Simulation summary

Formula  Case  Method  Remark  Result
hydroxylated (101) face of α-cristobalite SiO2 with 4.9 OH nm⁻² present as single silanols  band of the bend of OH bonded to Si and Zn (one mode per cell) at the reacting site before the step Zn-O-H* + Hf(NMe2)4 → Zn-O-Hf(NMe2)3* + HNMe2 (earlier: ZnMe2 binds at O-H and loses Me as CH4, then H2O replaces the grafted group's Me with OH, releasing CH4), cell area 1.6 nm²  PBEsol  such values missed their lab check in r2SCAN+rVV10  ν̃_harm 995 cm⁻¹
Ag adatom at a close-packed Nb(110) step  -  transition-state theory on PBEsol  the same calculation in r2SCAN+rVV10 missed its lab check on barriers; the prefactor is assumed, and may be tenfold off  push-out rate per path for descending the step at 25 °C 4.4e-06 s⁻¹; push-out rate per path for descending the step at 100 °C 0.014 s⁻¹; push-out rate per path for descending the step at 250 °C 130 s⁻¹; push-out rate per path for descending the step at 400 °C 21000 s⁻¹